Task: estimate the HSE06 on r2SCAN geometries result for an O atom (bonded to 4 In; to 3 In without the defect; 2.63 Å from the defect) at an O vacancy with one H 2.0 Å away (charge -1; as H on metal; the missing O was bonded to 3 In; the metals nearest to the vacant site are In at 1.7 Å, In at 1.7 Å, In at 2.2 Å, Ga at 3.6 Å and Ga at 3.6 Å) in amorphous oxide with a metal composition of In:Ga:Zn = 3:1:2 (remark: such values missed their lab check; a learned potential made the glass; metals trap two of the electrons, and in HSE06 such forms are almost never as stable as charge +1).
Answer: quadrupole coupling C_Q of ¹⁷O 3.57 MHz

Q: What does RPBE ΔSCF on r2SCAN+rVV10 geometries give for a C atom (bonded to 3 H and C; 6.6 Å above the adsorbate-free surface's top heavy atom) of intact adsorbed Si(OEt)4 on pristine copper (111) substrate (adsorption density 0.67 nm⁻²) (remark: not checked against measurements; a charge-transfer final state, so the main line may lie higher)?
A: The core-level C 1s binding-energy shift (relative to C bonded to 3 H and C in gaseous Si(OEt)4, after adding the adsorbate-free surface's work function) is 0.60 eV.

Task: estimate the RPBE ΔSCF on r2SCAN+rVV10 geometries result for a C atom (bonded to H and 2 C, and to Ru of the surface; one of 4 alike) of intact adsorbed CpH on pristine ruthenium (0001) substrate (adsorption density 0.99 nm⁻²) (remark: not checked against measurements).
Answer: core-level C 1s binding-energy shift (relative to C bonded to H and 2 C in gaseous CpH, a mean over 4 such atoms, after adding the adsorbate-free surface's work function) -1.22 eV

Q: What does RPBE give for the 4-plane A3 (hcp) Ru(0001) film between two Os2Al3-type Ru2Al3(110) contacts (written from the bottom layer up, lattice-matched with 3:15:3 surface cells, strains up to 2.3%, close-packed rows misoriented by 25° at the lower interface and 25° at the upper) (remark: the same calculation in r2SCAN missed its lab check; an idealized interface)?
A: The work of adhesion (between the lower Ru2Al3 and the Ru) is 3.36 J/m².

Task: estimate the PBEsol on rescaled r2SCAN geometries result for an unsupported nanowire of diameter 0.84 nm with its axis along [001], made of zirconium disilicide (ZrSi2) (Cmcm, orthorhombic) (12 atoms per unit cell, composition Zr4Si8) (remark: this method missed its lab check on elements' work functions).
Answer: work function 3.97 eV

Q: What does r2SCAN ΔSCF on HSE06 geometries give for an O atom (bonded to 1 Zn at 2.01 Å and 3 In at 2.15 to 2.27 Å; 1.5 Å from the defect's centre; 3.4 Å into the amorphous In3GaZn2O8 from the interface) at an O vacancy (charge 0; 4.0 Å into the amorphous In3GaZn2O8 from the interface) in a stack of amorphous HfO2 on amorphous In3GaZn2O8 (remark: atoms' shifts narrowly missed their lab check; one small model of the interface; includes a wider rearrangement of the stack; atoms move off their sites; the defect has rebonded away from its first site)?
A: The core-level O 1s binding-energy shift (relative to the same atom without the defect) is 0.64 eV.

Task: estimate the r2SCAN+rVV10 result for the band of the rock of CH3 bonded to N (mixed with the antisymmetric N-C stretch of CH3 bonded to N; the 2nd highest in wavenumber of 4 such; 2 modes per cell) at the reacting site before the step O-H* + O-SiMe2(NMe2)* → (O)2SiMe2* + HNMe2 (earlier: SiMe2(NMe2)2 binds at O-H and loses NMe2 as HNMe2) on amorphous SiO2 with 4.1 OH per nm² (1.5 nm² cell) (remark: one small patch, and a learned potential made the glass).
Answer: share of the named motion in the band 57 %

Q: What does binary-encounter-Bethe (BEB) theory on G0W0 levels//ωB97X-D3(BJ) give for gaseous NbO(OH)(OiPr)2 (name: hydroxodiisopropoxooxoniobium) (remark: not checked against measurements)?
A: The electron-impact ionization rate coefficient (Maxwellian electrons, kT = 2 eV) is 4.4e-16 m³/s, the electron-impact ionization rate coefficient (Maxwellian electrons, kT = 3 eV) is 4.3e-15 m³/s, the electron-impact ionization rate coefficient (Maxwellian electrons, kT = 5 eV) is 3.2e-14 m³/s and the electron-impact ionization rate coefficient (Maxwellian electrons, kT = 10 eV) is 1.8e-13 m³/s.

Task: estimate the r2SCAN result for Cd-substituted AlP (F-43m, 3.12% Cd occupancy on the Al site, 7.6×10²⁰ cm⁻³) (neutral dopants on a regular lattice, r2SCAN cell of the dopant-free crystal) (remark: not checked against measurements).
Answer: change from spin-orbit coupling in the Fermi level's depth in the band (undoped host with as many holes in rigid bands) 0.019 eV

Task: estimate the r2SCAN + T-matrix and Boltzmann transport result for a substitutional manganese impurity at the gallium site (Mn(Ga)) in wurtzite gallium(III) nitride (P63mc, hexagonal) (defect charge +2, spin moment 2 μ_B, concentration 1·10²⁰ cm⁻³, neglecting scattering by free electrons and holes) (remark: this method missed its lab check on dopants that give free carriers; leaves out scattering by the defect's spin or reorientation; the change in the bonds probably reaches beyond the atoms calculated).
Answer: mean phonon-defect scattering rate from the mass change alone (1 THz) 0.0020 ns⁻¹, mean phonon-defect scattering rate from the mass change alone (1.5 THz) 0.010 ns⁻¹, mean phonon-defect scattering rate from the mass change alone (2 THz) 0.034 ns⁻¹, mean phonon-defect scattering rate from the mass change alone (3 THz) 0.20 ns⁻¹, mean phonon-defect scattering rate from the mass change alone (4 THz) 0.96 ns⁻¹ and mean phonon-defect scattering rate from the mass change alone (6 THz) 7.0 ns⁻¹

Task: estimate the r2SCAN ΔSCF on r2SCAN+rVV10 geometries result for a Cl atom (bonded to Si, and to W of the surface; one of 2 alike) of intact adsorbed Si(nPr)Cl3 on pristine tungsten (110) substrate (adsorption density 0.88 nm⁻²) (remark: not checked against measurements; at best metastable, as a reacted form is lower).
Answer: core-level Cl 2p3/2 binding-energy shift (relative to Cl bonded to Si in gaseous Si(nPr)Cl3, after adding the adsorbate-free surface's work function) -0.72 eV, initial-state part of the Cl 2p3/2 shift (relative to Cl bonded to Si in gaseous Si(nPr)Cl3, after adding the adsorbate-free surface's work function) 1.80 eV and final-state (screening) part of the Cl 2p3/2 shift (relative to Cl bonded to Si in gaseous Si(nPr)Cl3, after adding the adsorbate-free surface's work function) -2.52 eV

Task: estimate the LAK on r2SCAN geometries result for an O atom (bonded to 2 Ga and 1 Zn; 3.09 Å from the defect) at an O vacancy holding two H (charge 0; as two H on metals; the missing O was bonded to 1 In, 1 Ga and 2 Zn; nearest metals Zn at 1.9 Å, Zn at 2.0 Å, In at 2.2 Å, Ga at 2.3 Å and Ga at 3.6 Å) in amorphous oxide with a metal composition of In:Ga:Zn = 1:4:1 (remark: such values missed their lab check; a learned potential made the glass; includes a lasting rearrangement of the glass).
Answer: quadrupole coupling C_Q of ¹⁷O 3.48 MHz

Q: What does HSE06 give for a substitutional cobalt impurity at the hafnium site (Co(Hf)) in hafnon (hafnium orthosilicate) (global-minimum configuration found for each charge state) (remark: not checked against measurements)?
A: The transition level above valence band (0/-1) is 0.89 eV, the pressure coefficient of the transition level's height above the valence band (0/-1) is -1 meV/GPa and the pressure coefficient of the transition level's depth below the conduction band (0/-1) is 25 meV/GPa.

Q: What does r2SCAN give for Y on La's site next to interstitial O in hexagonal La2O3 (P-3m1) (charge -2, on the O site with 4 La at 2.37 to 2.45 Å) (remark: such values missed their lab check, which had only other elements)?
A: The initial-state La 3d binding-energy shift from the perfect crystal (one atom 1.6 Å from the defect's centre) is -0.28 eV, the initial-state La 3d binding-energy shift from the perfect crystal (one atom 2.6 Å from the defect's centre) is -0.02 eV, the initial-state La 3d binding-energy shift from the perfect crystal (one atom 2.7 Å from the defect's centre) is -0.38 eV, the initial-state La 3d binding-energy shift from the perfect crystal (one atom 3.1 Å from the defect's centre) is -0.11 eV, the initial-state La 3d binding-energy shift from the perfect crystal (one atom 3.8 Å from the defect's centre) is -0.01 eV and the initial-state La 3d binding-energy shift from the perfect crystal (one atom 4.2 Å from the defect's centre) is -0.25 eV.

Q: What does r2SCAN give for an In atom (bonded to 7 O; to 6 O without the defect; 2.63 Å from the defect) at interstitial H (charge -1; as a hydroxyl; nearest metals In at 2.6 Å, In at 2.6 Å, Ga at 2.8 Å, Ga at 2.9 Å and In at 2.9 Å) in amorphous indium-gallium oxide (2:1 In:Ga) (remark: such values missed their lab check, which had only other elements; a learned potential made the glass; it may ionize in a larger cell; metals trap two of the electrons, and in HSE06 such forms are almost never as stable as charge +1; includes a lasting rearrangement of the glass; the sign means little, as η is near 1)?
A: The quadrupole coupling C_Q of ¹¹⁵In is 152 MHz and the field-gradient asymmetry η is 0.97.

Task: estimate the DD-PBE0 on HSE06 geometries result for N on O's site next to Zn on In's site in bixbyite In2O3 (Ia-3) (charge +3, spin 1/2, on the In site with 6 O at a mean 2.19 Å, about C1 symmetry, nucleus: In with 6 O at 2.10 to 2.24 Å, 3.03 Å from the atom with the most spin).
Answer: quadrupole coupling eQVzz/h of ¹¹⁵In 162 MHz and net spin on the atom (in its Voronoi cell) 0.008 electrons

Q: What does RPBE//rev-vdW-DF2 give for the reaction SiH3N(CH3)2* → SiH2N(CH3)2* + H* on Ni/Si-terminated NiSi(111) precovered with 3.5 N(CH3)2 per nm² (1.16 nm² cell) (remark: the barrier may be far too high, as the path may not begin at the reactant's lowest pose; getting through the layer probably has a higher barrier; it binds differently on the clean surface; the clean surface's value is doubtful)?
A: The energy of the transition state less that on the clean surface, both relative to the gas is 1.85 eV.

Q: What does PBEsol on HSE06 geometries give for a Si vacancy (charge -1; spin moment 1 μB; 8.9 Å into the Si0.75Ge0.25 from the interface; nearest its centre are Si at 1.5 Å, Si at 2.0 Å and Si at 2.1 Å) in a stack of SiO2 on strained Si0.75Ge0.25(001) lattice-matched in plane to Si (remark: atoms' shifts narrowly missed their lab check; one small model of the interface; the alloy is an ordered stand-in)?
A: The initial-state Si 2p binding-energy shift caused by the defect (one atom 3.9 Å from the defect's centre, the 3rd highest in value of 3 sorts there) is -0.41 eV, the initial-state Si 2p binding-energy shift caused by the defect (one atom 3.9 Å from the defect's centre, the 2nd highest in value of 3 sorts there) is -0.32 eV, the initial-state Si 2p binding-energy shift caused by the defect (one atom 3.9 Å from the defect's centre, the highest in value of 3 sorts there) is -0.20 eV, the initial-state Ge 2p binding-energy shift caused by the defect (one atom 3.9 Å from the defect's centre) is -0.30 eV and the initial-state Si 2p binding-energy shift caused by the defect (one atom 4.4 Å from the defect's centre) is -0.26 eV.

Task: estimate the r2SCAN+rVV10 result for the etch step F2(g) → F (on a further Ge) + F (on the site's own Ge), with none of the surface's bonds parted, though Ge-Ge is stretched to 3.0 Å (the first reaction of F2 near the Ge-Ge back bond of (*Ge)2(*GeH)GeH) on Ge(100)-(2×1), with one H on each dimer atom (1.28 nm² cell).
Answer: change in the cell's outward dipole (with the products adsorbed, from the surface before the step) -0.42 e Å

Task: estimate the HISS result for an O vacancy with added 2 H near the interface of amorphous ZrO2 on amorphous Al2O3 (0.1 Å into the amorphous Al2O3 from interface 1) (remark: one site in one model; a metastable level in HSE06; the same calculation in HSE06 missed its lab check).
Answer: transition level above valence band of amorphous ZrO2 (+1/0) 3.18 eV

Q: What does HSE06 give for H_i in a-Ga-Zn-O (Ga:Zn = 1:1) (E_F at CBM, ½H2 as reference state, 162-atom structure no. 7) (remark: a learned potential made the glass; not checked against measurements; includes a lasting rearrangement of the glass)?
A: The formation energy at the most stable site (charge -1, as a hydroxyl beside two trapped electrons) is 0.36 eV.

Q: What does r2SCAN give for (C_O + H) near the a-SiO2/a-InGaZnO4 interface (model 2) (distance from interface 1 into the amorphous InGaZnO4: 1.9 Å) (remark: one site in one model; includes a wider rearrangement of the stack; an unsure charge correction; not checked against measurements)?
A: The binding energy (positive if bound) relative to a free H atom (charge +4 before and after) is 1.42 eV.

Q: What does harmonic transition-state theory on r2SCAN+rVV10//rev-vdW-DF2 give for the reaction Ti(N(CH3)2)3(Cp)* → Ti(cyclo[CCHCHCHCH])(N(CH3)2)3* + H* on Si/Ti-terminated C54-TiSi2(131) (axes a < b < c) (remark: the same calculation in rev-vdW-DF2 missed its lab check on barriers; the barrier may be too low, as DFT didn't follow the whole path)?
A: The log10 of the reaction probability per collision from the gas (300 °C) is 0.0.

Task: estimate the DD-PBE0 on HSE06 geometries result for a substitutional scandium impurity at the magnesium site paired with a magnesium vacancy (Sc(Mg)–V(Mg)) in rock-salt magnesia (charge 0, spin 1/2, about Cs symmetry, nucleus: Sc with 6 O at 2.03 to 2.18 Å, part of the defect, 4.59 Å from the atom with the most spin) (remark: transition-metal guests' couplings missed their lab check; HSE06, which gave the structure, may spread the hole too far).
Answer: isotropic ⁴⁵Sc hyperfine coupling a -0.14 MHz and axial ⁴⁵Sc hyperfine coupling b (A∥ = a + 2b) 0.18 MHz